First-principles data

According to r2SCAN meta-GGA, a dilute Sn solute in Hf2C (Fd-3m, #227) (remark: it replaces Hf; with a chemical potential of 0.0 eV for the replaced atom) has a solution energy relative to the elemental solute of 2.99 eV.

At the r2SCAN meta-GGA level, a dilute Si solute in Cr3Si-type Mo3Al (remark: it replaces Al; with a chemical potential of -1.03 eV for the replaced atom) shows a solution energy relative to the elemental solute of -1.34 eV.

According to r²SCAN with HSE06 band edges, N replacing O in Hf3SiO8 (I-42m, #121) (8i site at (0.2, 0.2, 0.42)) has a charge-state transition level (3+/2+) referenced to the VBM of 1.19 eV, a charge-state transition level (3+/2+) under the CBM of 5.12 eV, a charge-state transition level (0/1−) referenced to the VBM of 1.92 eV and a charge-state transition level (0/1−) under the CBM of 4.39 eV.

According to r2SCAN meta-GGA, the (100) surface plane of Pd5GaP (P4/mmm, #123) (Pd3P termination above Pd2Ga) has a work function Φ of 4.97 eV.